DFT results

Q: What does HSE06 hybrid DFT give for the (01-15) surface plane of rhombohedral gallium sesquisulfide [R-3m, #166] (top layer S, then Ga<sub>2</sub>S, from the bulk band edges)?
A: The valence band maximum below the vacuum level is 6.26 eV.

Q: What does r2SCAN meta-GGA give for the (100) surface plane of cubic BZO (top layer BaO, then ZrO<sub>2</sub>, from the bulk band edges)?
A: The valence band maximum below the vacuum level is 3.98 eV.

Task: estimate the HSE06 hybrid DFT result for the (10-1) surface plane of triclinic ZrHf<sub>3</sub>O<sub>8</sub> [P1, #1] (top layer 2 O, then O and Zr, from the bulk band edges).
Answer: valence band maximum below the vacuum level 6.95 eV

Task: estimate the r2SCAN meta-GGA result for the (311) surface plane of half-Heusler SnAuY [F-43m, #216] (top layer a half layer of Au, then Sn, from the bulk band edges).
Answer: valence band maximum below the vacuum level 4.02 eV

Q: What does r2SCAN meta-GGA give for the (100) surface of SmTiO3Cl [C2/m] (ending in O over TiCl, from the bulk band edges) (remark: 4f levels left out)?
A: The valence band maximum below the vacuum level is 7.89 eV.

Q: What does HSE06 hybrid DFT give for the (102) surface plane of tetragonal Bi<sub>2</sub>HoO<sub>4</sub>Br [P4/mmm, #123] (top layer O, then O and Bi, from the bulk band edges) (remark: 4f levels left out)?
A: The valence band maximum below the vacuum level is 6.32 eV.

Q: What does r2SCAN meta-GGA give for the (10-1) surface plane of monoclinic gadolinium pyrosilicate [P2<sub>1</sub>/c, #14] (top layer O, then O, O and O, from the bulk band edges)?
A: The valence band maximum below the vacuum level is 7.67 eV.

Task: estimate the r2SCAN meta-GGA result for the (210) surface plane of δ-YDS [Pnma, #62] (top layer O, then O and O, from the bulk band edges).
Answer: valence band maximum below the vacuum level 8.04 eV